aminated m-HfO₂(001) (3.8 bridging NH₂, 3.8 bridging OH per nm²) with adsorbed H₂O (adsorbed as the whole molecule, 0.95 per square nanometre) was studied in ωB97M-V//r2SCAN+rVV10 (remark: not checked against measurements; the surface is metastable, as it has a lower form; at best metastable, as a reacted form is lower in r2SCAN+rVV10), where its energy of adsorption, negative when adsorption is favorable equals -0.87 eV.